[r2SCAN on HSE06 geometries] aluminum nitride AlN, Y substituting for Al next to the N vacancy, charge +2, spin 1/2, about Cs symmetry, nucleus: Al with 4 N at 1.88 to 1.94 Å, 2.95 Å from the atom with the most spin, mean of 2 alike (remark: rough, as it's sensitive to the k-mesh; the isotropic part lacks core polarization): isotropic ²⁷Al hyperfine coupling a = 12.9 MHz, axial ²⁷Al hyperfine coupling b (A∥ = a + 2b) = 0.64 MHz
[DD-PBE0 on HSE06 geometries] alpha-Al2O3, C substituting for Al next to Ga substituting for Al, charge +2, spin 1/2, about C1 symmetry, nucleus: Al with 6 O at 1.86 to 2.02 Å, 2.02 Å from the atom with the most spin (remark: the isotropic part lacks core polarization): isotropic ²⁷Al hyperfine coupling a = -10.4 MHz, axial ²⁷Al hyperfine coupling b (A∥ = a + 2b) = 1.00 MHz